DFT results

At the r2SCAN level, diffusion of interstitial Cr in alpha-GaN (path: the lowest for long-range travel within one plane, charge +3) (remark: the supercell may bias an open shell's anisotropy; not checked against measurements) shows a slope of migration energy vs. tensile biaxial strain in the (001) plane of -50 meV/%, a smallest signed change in migration barrier per unit tensile strain over all orientations, uniaxial stress along [100] of -45 meV/% and an upper limit over orientations of the slope of hopping barrier versus tensile strain, uniaxial loading along [100] of 20 meV/%.
At the PBEsol level, diffusion of Si-site Sb via Si vacancies in 4H-SiC (path: the lowest for long-range travel within one plane, charge +1) (remark: a rival form or path lies close; the supercell may bias an open shell's anisotropy; not checked against measurements) shows a slope of migration energy vs. tensile biaxial strain in the (001) plane of -316 meV/%, a smallest signed change in migration barrier per unit tensile strain over all orientations, uniaxial stress along [100] of -181 meV/% and an upper limit over orientations of the slope of hopping barrier versus tensile strain, uniaxial loading along [100] of -24 meV/%.